| Compound | Symmetry | System | Functional | Remark | Result |
|---|---|---|---|---|---|
| Ag1 La1 O2 | P-6m2 | biaxially strained by -1.5% in the (0001) plane | PBEsol+D3 | doubtful: it includes the strain energy of another functional's geometry | E_strained − E_unstrained -8.339 meV per atom |
| nitratine (sodium nitrate) | - | biaxially strained by -3% in the (0001) plane | RPBE | - | E_strained − E_unstrained 4.560 meV per atom; mean in-plane stress σ∥ (positive = tensile) -1.697 GPa |
| Cd3 Ga2 O6 | R3m | uniaxial strain ε = +1.5% along [11-20] | PBEsol | - | E_strained − E_unstrained 0.127 meV per atom; σ (uniaxial, tension positive) 0.421 GPa |
| BN | Fmm2 | -0.75% biaxial strain in the (010) plane | GFN1-xTB (tight binding) | - | E_strained − E_unstrained 3.573 meV per atom; mean in-plane stress σ∥ (positive = tensile) -8.377 GPa |
| O4 Si1 Sn1 | P21/c | uniaxial strain ε = -1% along [100] | rigid-ion Morse (force field) | - | E_strained − E_unstrained 1.092 meV per atom; σ (uniaxial, tension positive) -3.479 GPa |
| Ge1 O8 Si1 Sn2 | Pm | biaxially strained by +1.5% in the (001) plane | rigid-ion Morse (force field) | - | E_strained − E_unstrained 5.246 meV per atom; mean in-plane stress σ∥ (positive = tensile) 5.312 GPa |
| Ba2 O6 Ti1 Zr1 | Pmm2 | biaxially strained by -3% in the (001) plane | rigid-ion Morse (force field) | doubtful | E_strained − E_unstrained 30.24 meV per atom; mean in-plane stress σ∥ (positive = tensile) -12.47 GPa |
| C4 Si3 Ti1 | P-4m2 | uniaxial strain ε = -1.2% along [001] | GFN1-xTB (tight binding) | - | E_strained − E_unstrained 0.908 meV per atom; σ (uniaxial, tension positive) -2.120 GPa |
| monoclinic rubidium molybdate | - | uniaxial strain ε = +0.75% along [100] | PBEsol0 | doubtful: it includes the strain energy of another functional's geometry | E_strained − E_unstrained 0.199 meV per atom |
| famatinite-type Cu3AsSe4 | - | uniaxial strain ε = -1.5% along [100] | PET-MAD-S 1.6 (machine-learned potential) | - | E_strained − E_unstrained 0.584 meV per atom; σ (uniaxial, tension positive) -0.618 GPa |
| Ga3 In1 Se4 | P3m1 | (0001) biaxial strain, ε∥ = -1.5%, ε⊥ = 0 | SevenNet-l3i5+D3(BJ) (machine-learned potential) | - | E_strained − E_unstrained 4.054 meV per atom; mean in-plane stress σ∥ (positive = tensile) -1.750 GPa |
| Cd1 S4 Se1 Zn4 | R3m | uniaxial strain ε = -2.4% along [11-20] | MACE-MPA-0 (machine-learned potential) | - | E_strained − E_unstrained 2.920 meV per atom; σ (uniaxial, tension positive) -1.786 GPa |
| rock-salt TiN | Fm-3m | +2.4% biaxial strain in the (111) plane | MEAM (force field) | - | E_strained − E_unstrained 19.78 meV per atom; mean in-plane stress σ∥ (positive = tensile) 13.21 GPa |
| C1 Ga3 Ni9 | P4/mmm | biaxially strained by -1.5% in the (001) plane | PET-OMat-S (machine-learned potential) | - | E_strained − E_unstrained 3.743 meV per atom; mean in-plane stress σ∥ (positive = tensile) -3.638 GPa |
| PbSiGe2 | P3m1 | +3.6% shear strain between [11-20] and [1-100] | MACE-MPA-0 (machine-learned potential) | - | E_strained − E_unstrained 2.345 meV per atom; τ 0.773 GPa |
| In1 N4 Sc2 Y1 | I-4m2 | biaxially strained by -0.75% in the (001) plane | r2SCAN+D3(BJ) | - | E_strained − E_unstrained 1.727 meV per atom; mean in-plane stress σ∥ (positive = tensile) -3.026 GPa |
| Au2 O3 Sc2 Se3 | C2 | uniaxial strain ε = -0.5% along [100] | PET-OMAD-S+D3(BJ) (machine-learned potential) | - | E_strained − E_unstrained 0.213 meV per atom; σ (uniaxial, tension positive) -0.786 GPa |
| Ge1 O8 Si1 Zn4 | I-4 | +1.2% shear, axes [001] and [100] | rigid-ion Morse (force field) | - | E_strained − E_unstrained 0.368 meV per atom; τ 0.823 GPa |
| Na6 O8 Sn1 W1 | P2 | biaxially strained by -1.2% in the (001) plane | PET-MAD-S 1.6 (machine-learned potential) | - | E_strained − E_unstrained 2.152 meV per atom; mean in-plane stress σ∥ (positive = tensile) -2.434 GPa |
| HfMoN2 | P3m1 | -2.4% biaxial strain in the (0001) plane, other dimensions held | MACE-MPA-0 (machine-learned potential) | - | E_strained − E_unstrained 25.43 meV per atom; mean in-plane stress σ∥ (positive = tensile) -16.72 GPa |
| PtNiGeSi | P21 | +2% biaxial strain in the (100) plane | PBE | doubtful: it includes the strain energy of another functional's geometry | E_strained − E_unstrained -2.839 meV per atom |
| GeSi3 | Cm | -2% uniaxial strain along [001] | GFN1-xTB (tight binding) | - | E_strained − E_unstrained 2.729 meV per atom; σ (uniaxial, tension positive) -1.793 GPa |
| Ge1 S3 Sn4 Te2 | Cm | uniaxial strain ε = +3% along [010] | PET-MAD-S 1.6 (machine-learned potential) | - | E_strained − E_unstrained 3.414 meV per atom; σ (uniaxial, tension positive) 1.314 GPa |
| Co3 Fe2 Ni3 | P-4m2 | biaxially strained by +1.5% in the (001) plane | MEAM (force field) | - | E_strained − E_unstrained 3.901 meV per atom; mean in-plane stress σ∥ (positive = tensile) 3.570 GPa |
| tetragonal Nb4N3 | - | biaxially strained by +1.5% in the (110) plane | PET-OMat-S (machine-learned potential) | - | E_strained − E_unstrained 7.602 meV per atom; mean in-plane stress σ∥ (positive = tensile) 6.345 GPa |
| Ca3 Cu2 Fe1 O6 | P4/mmm | biaxially strained by +0.5% in the (001) plane | PET-OMat-S (machine-learned potential) | - | E_strained − E_unstrained 0.629 meV per atom; mean in-plane stress σ∥ (positive = tensile) 1.650 GPa |
| SiGe | Pmma | +2.4% uniaxial strain along [001] | rSCAN | doubtful: it includes the strain energy of another functional's geometry | E_strained − E_unstrained 7.922 meV per atom |
| MoSi2-type TaNi2 | - | biaxially strained by +2.25% in the (100) plane | EAM (force field) | - | E_strained − E_unstrained -1.294 meV per atom; mean in-plane stress σ∥ (positive = tensile) -0.340 GPa |
| In4 S1 Se1 Te2 | Fmm2 | biaxially strained by -1% in the (010) plane | LDA | - | E_strained − E_unstrained 1.216 meV per atom; mean in-plane stress σ∥ (positive = tensile) -0.694 GPa |
| Cu6 Ni1 Pt1 | P4/mmm | biaxially strained by +1.5% in the (001) plane | PET-OMat-S (machine-learned potential) | - | E_strained − E_unstrained 1.915 meV per atom; mean in-plane stress σ∥ (positive = tensile) 1.603 GPa |
| lanthanum oxyselenide | P-3m1 | uniaxial strain ε = -1% along [0001] | PET-OMat-S (machine-learned potential) | - | E_strained − E_unstrained 0.686 meV per atom; σ (uniaxial, tension positive) -1.098 GPa |
| Pt1 Ru3 | Pmm2 | uniaxial strain ε = +1.6% along [010] | PET-OMat-S (machine-learned potential) | - | E_strained − E_unstrained 4.423 meV per atom; σ (uniaxial, tension positive) 6.266 GPa |